Calculated properties

r²SCAN predicts that half-Heusler SnNiTi (F-43m) (evaluated at temperature T = 300 K) has a frequency below which heat is carried (50%) of 74 cm-1 and a frequency below which heat is carried (90%) of 126 cm-1.
r²SCAN gives ZnMgSi2O6 (C2/c) (evaluated at temperature T = 600 K) a frequency below which heat is carried (50%) of 80 cm-1 and a frequency below which heat is carried (90%) of 468 cm-1.
r²SCAN predicts that Y2CuS2O14Te2 (P-1) (evaluated at temperature T = 300 K) has a frequency below which heat is carried (50%) of 51 cm-1 and a frequency below which heat is carried (90%) of 215 cm-1.
r²SCAN gives AlSrH5 (Pbcm) (evaluated at temperature T = 600 K) a frequency below which heat is carried (50%) of 63 cm-1 and a frequency below which heat is carried (90%) of 530 cm-1.